Calculated properties

compound  space group  case  theory  remark  result
Ru  P63/mmc  Cu-O pair (Cu on Ru's site and interstitial O), 96-site supercell  RPBE on rescaled r2SCAN geometries  not checked against measurements; the interaction reaches far, so further shells and periodic images may matter  maximum binding energy among the configurations examined (attraction positive) 0.445 eV
molybdenum (Mo)  Im-3m  Cu-Cl complex formed by replacing two Mo atoms with one Cu and one Cl, supercell of 108 sites, pair distance 4.12 Å, ideal sites 4.46 Å apart, 3 shared host neighbours  r2SCAN  this method missed its lab check on indium's pairs in Cu and Ag  binding energy of the complex (positive if association is favoured) 0.056 eV
copper (Cu)  Fm-3m  Co-Mn complex formed by replacing two Cu atoms with one Co and one Mn, 108-site supercell, 3.57 Å apart on lattice sites 3.57 Å apart, 4 shared host neighbours, parallel moments  RPBE on rescaled r2SCAN geometries  the same calculation in r2SCAN missed its lab check on indium's pairs in Cu and Ag  binding energy of the complex (positive if association is favoured) 0.034 eV